We ran ωB97M-V//ωB97X-D3(BJ) on the protolytic elimination of HF from Mo(NH2)F5 + NH3 to form Mo(NH2)2F4 in the gas phase and found that its Eckart tunnelling correction κ for the highest-energy TS at 100 °C is 1, its Eckart tunnelling correction κ for the highest-energy TS at 200 °C is 1, its Eckart tunnelling correction κ for the highest-energy TS at 300 °C is 1 and its Eckart tunnelling correction κ for the highest-energy TS at 400 °C is 1. When the H2SO5-induced oxidation in water of the Si–Ge linkage in a SiH(GeH3)(OH)–GeH3 cluster representing SiGe (+3 explicit H2O, [preassociated etchant] = 1 M, stepwise oxidation) is calculated with ωB97M-V/SMD//B3LYP-D4 (remark: this method missed its lab check; probably too high, as this functional overestimates saddles with a long O-O bond), the electronic energy of the third transition state relative to the separated reactants (Si-O forms, Ge-O forms, Si-Ge breaks, O-O breaks and H transfer) is 44.1 kJ/mol. When oxygen vacancy near the Al2SiO5/GaN(0001) interface (2.6 Å into amorphous Al2SiO5 from interface 1 (Ga face, (0001), of GaN), site bonded to 2 Si) is calculated with TASK (remark: one site in one model; a nearby site is lower; a lower state of another sort isn't counted; includes a wider rearrangement of the stack; not converged with the cell's size; a lower structure may be missing; the same calculation in HSE06 missed its lab check), the energy of the +2/0 transition level relative to the valence-band edge of GaN is 1.86 eV. We ran HISS on a triply Ge-backbonded Ge dangling-bond defect with additional Cl close to where GeO2 meets the (001) face of germanium (Ge side of interface 2, d = 1.5 Å) (remark: one site in one model; the site was built around H, so may be tight; a lower structure may be missing; not checked against measurements) and found that its binding energy with respect to atomic Cl (positive = exothermic binding), q = 0 → 0 is 2.69 eV, its BE relative to gas-phase atomic Cl (E_F − E_V = 0 in Ge, positive = favorable binding) is 2.69 eV, its energy gained on binding a free chlorine atom when the Fermi level lies at germanium mid-gap is 2.50 eV and its E_b vs. free Cl atom (E_F = E_C of Ge, positive if bound) is 2.04 eV. When C2* → 2 C* on the Ir(100) surface is calculated with r2SCAN+rVV10//rev-vdW-DF2 (remark: the same calculation in rev-vdW-DF2 missed its lab check), the barrier height from the adsorbed reactant to the transition state is 1.13 eV. We ran RPBE//rev-vdW-DF2 on Mo((CH3)3CN)2(N(CH3)2)2 adsorbed on Mo(110) precovered with 14.3 Al per nm² (supercell area of 1.75 nm²) (remark: the same calculation in rev-vdW-DF2 missed its lab check on clean surfaces) and found that its E_ads (negative if bound) is 1.08 eV and its adsorption energy penalty vs. the clean surface (positive = weaker binding) is 1.52 eV. When Ta at the Σ3 (112)[1-10] symmetric tilt grain boundary (coherent twin) in bcc W (substituting for W, 1.36 solute atoms per nm²) is calculated with r2SCAN + Landauer transport (remark: this method missed its lab check on pure metals' clean boundaries; the solute hardly binds there; the solute's site lies off the boundary plane; may not be converged), the increase in resistance-area product over the clean boundary is 0.035 fΩ m², the specific resistance is 1.03 fΩ m², the mean electron reflectance is 46.3 % and the Landauer conductance per unit area is 0.4498 ×10¹⁵ S/m². We ran rev-vdW-DF2 on H out-diffusion at the Al/Ru-terminated RuAl(110) surface (from the preferred subsurface site in the top 2.15 Å to the preferred adsorption site, at 1.3 H atoms per nm²) (remark: not checked against measurements) and found that its energy barrier for the entire pathway, neglecting zero-point vibrational energy is 0.00 eV, its shift in activation energy due to zero-point vibrations is -0.07 eV and its prefactor of the rate constant at 300 °C is 1.1e+13 s⁻¹. We ran PBEsol on r2SCAN geometries on one impact of a neutral 5 eV H atom on reconstructed a-Al2O3 surface with F (θ_i = 0°, b = 1.32 Å from F at +0.7 Å and 1.45 Å from Al at −0.5 Å relative to the top, T_slab = 0 K, at max force on the projectile) (remark: not checked against measurements; one trajectory, not a mean; a learned potential made the glass) and found that its potential energy referenced to the undisturbed surface and a distant projectile is 2.04 eV. We ran HSE06-D3(BJ)//r2SCAN+rVV10 on the reaction Pd(C2H5)* + Cl* + C2H6(g) → Pd(C2H5)2* + HCl(g) at a top Pd atom (originally bonded to 4 Cl) on (110)-oriented α-PdCl2 (1.55 nm² supercell) (remark: not checked against measurements; a state may be metastable) and found that its reaction energy of the ligand uptake step is 1.36 eV. We ran PBE0-D3(BJ)/SMD//B3LYP-D4 on H3PO4-assisted hydrolysis of the Si–N bond in the silicon nitride cluster model SiF3-NHSi(OH)3 in aqueous solution (3 added explicit waters, c(etchant) = 1 mol/L, along the associative path) (remark: this method missed its lab check; ωB97M-V's Si-N barriers are far below those from measured etch rates) and found that its Δ‡G at 25 °C (greatest increase from the reactants or any preceding local minimum) is 56.2 kJ/mol and its common logarithm of the transition-state theory (TST) rate per bond per second in 1 molar etchant at 25 °C is 2.9. When a silicon vacancy (VSi) in MoSi2 [#139] is calculated with DFT (r2SCAN) (remark: this method missed its lab check on diffusion in compounds), the E_m in the basal plane is 0.57 eV and the migration barrier along c is 1.28 eV. We ran ωB97M-V//ωB97X-D3(BJ) on the gas-phase silylation TaI5 + Si2Cl6 → Ta(SiCl3)I4 + SiCl3I and found that its Eckart tunnelling correction κ for the highest-energy TS at 100 °C is 1, its Eckart tunnelling correction κ for the highest-energy TS at 200 °C is 1, its Eckart tunnelling correction κ for the highest-energy TS at 300 °C is 1 and its Eckart tunnelling correction κ for the highest-energy TS at 400 °C is 1. We ran DFT (r2SCAN) on an O atom (bonded to 3 In and 1 Zn; 3.00 Å from the defect) at interstitial H (charge -1; as H on metal; nearest metals In at 1.8 Å, In at 1.9 Å, Zn at 2.2 Å, Zn at 3.5 Å and In at 3.5 Å) in a-In-Zn-O (cation ratio In:Zn = 5:1) (remark: not checked against measurements; a learned potential made the glass; usually not the lowest form at this charge; without the cell's charged background, about 0.2 eV higher per unit of positive charge; with the core hole its sign may differ) and found that its O 1s binding energy shift in the initial-state approximation, relative to the O mean in the pristine film is -0.08 eV and its ΔE_B(O 1s, initial state) with respect to the same site in the defect-free cell is -0.09 eV. We ran hybrid DFT (HSE06) on interstitial C near the interface of SiO2 on 4H-SiC(1-100) (1.0 Å into the amorphous SiO2 from interface 2, bonded to 1 C + 3 Si at charge +2, bonded to 1 C + 2 Si at charge -2) (remark: one site in one model) and found that its net spin magnetic moment in charge state +1 is 1 μB, its length of the shortest bond formed by the C atom, with O, charge state +1 is 1.232 Å, its intrinsic atomic orbital charge, C atom, q = +1 is 0.36 e and its maximum on-site spin moment from Hirshfeld partitioning, on C, charge state +1 is 0.54 μB. When a titanium dopant on a zinc site (TiZn) in ordered Mg0.5Zn0.5Se [#115] (alloy with ordered site occupancies) is calculated with r2SCAN+rVV10 with HSE06 band edges (remark: less sure for a partly filled d or f shell; the host's gap may be too narrow; this method missed its lab check), the trap level E_t − E_v (2+/+) is 0.86 eV, the trap depth E_c − E_t (2+/+) is 2.09 eV, the trap level E_t − E_v (+/0) is 1.86 eV and the trap depth E_c − E_t (+/0) is 1.08 eV. We ran r2SCAN-D4//ωB97X-D3(BJ) on the product-side complex on the gas-phase ligand-exchange pathway from TiF4 + GeH4 to TiHF3 + GeH3F (spin-zero state) (remark: not checked against measurements) and found that its enthalpy minus the summed enthalpies of the isolated reactants, all at 298 K is 115.0 kJ/mol. When CaNiIn4 [#63] is calculated with DFT (r2SCAN) (remark: not checked against measurements), the combined area of the spin-up and spin-down Fermi surfaces is 19.0 Å⁻², the ⟨v_F⟩ is 8.59 ×10⁵ m/s and the density of states at the Fermi level is 0.334 states/(eV atom). We ran hybrid DFT (HSE06) on a platinum dopant on an indium site (PtIn) in zinc-blende InP (total spin moment of 2 μB in the +1 charge state and 3 μB in the 0 charge state) (remark: the spin is unsure; from an extrapolated curve; such barriers missed their lab check, and real ones can be far lower) and found that its hole capture barrier E_b (classical, CCD, initial charge state q = 0) is 0.06 eV. When an O atom (neighbours Zn at 1.95 Å (which has 4 O), Zn at 1.98 Å (4 O), Zn at 2.01 Å (4 O), Zn at 2.02 Å (3 O); 3.26 Å from the defect) at an O vacancy (charge 0; the missing O was bonded to 4 Zn; nearest metals Zn at 1.5 Å, Zn at 1.6 Å, Zn at 1.9 Å, Zn at 2.2 Å and Zn at 3.1 Å) in amorphous Ga-Zn oxide (Ga:Zn = 1:2) is calculated with DFT (r2SCAN) (remark: such values missed their lab check; a learned potential made the glass), the C_Q(¹⁷O) is 3.52 MHz and the electric field gradient asymmetry parameter is 0.83. When atomic N adsorbed on Ru(0001) precovered with 2.9 tmm per nm² (1.02 nm² cell, tmm: trimethylenemethane) is calculated with r2SCAN+rVV10//rev-vdW-DF2 (remark: the same calculation in rev-vdW-DF2 missed its lab check on clean surfaces), the formation energy (reference species: NH3(g), H2(g)) is -0.09 eV and the adsorption energy penalty vs. the clean surface (positive = weaker binding) is 0.29 eV. We ran DFT (r2SCAN) on H-decorated O vacancy near the interface of amorphous SiO2 on amorphous InGaZnO4 (at a depth of 2.2 Å in amorphous InGaZnO4 from interface 2) (remark: one site in one model; includes a wider rearrangement of the stack; an unsure charge correction; a lower structure may be missing; the passivant doesn't stay bonded at the defect; not checked against measurements) and found that its binding energy (positive if bound) relative to interstitial H 6.0 Å into the amorphous InGaZnO4, Fermi level at the VBM of amorphous InGaZnO4 is 0.51 eV and its H binding energy relative to interstitial H 6.0 Å into a-InGaZnO4, positive if bound, E_F at the CBM of a-InGaZnO4 is 0.51 eV. We ran HSE06//r2SCAN+rVV10 on the reaction N(surface) + 3 HBr(g) → 3 Br(surface) + NH3(g) on initially clean GaN(10-10) with 3.0 nm⁻² of N replaced, each by 3 Br (0.99 nm² supercell) (remark: not checked against measurements; a rebuilt layer, which a real surface needn't reach) and found that its mean energy change of the reaction on going from zero to this coverage is -3.42 eV and its mean energy change of the reaction on going from 2.0 nm⁻² to this coverage is -2.35 eV. When an In atom (with a share of the trapped electrons; neighbours O at 2.09, 2.17, 2.26 and 2.31 Å; nearest metal In at 2.85 Å; 1.78 Å from the defect) at an O vacancy (charge 0; the missing O was bonded to 4 In; nearest metals In at 1.8 Å, In at 1.9 Å, In at 2.3 Å, In at 2.8 Å and Zn at 3.8 Å) in a-InGaZnO (In:Ga:Zn = 3:1:1) is calculated with LAK on r2SCAN geometries (remark: such values missed their lab check, which had only other elements; a learned potential made the glass; the structure isn't a minimum in HSE06; includes a lasting rearrangement of the glass), the quadrupole coupling constant C_Q of ¹¹⁵In is -290 MHz and the electric field gradient asymmetry parameter is 0.37.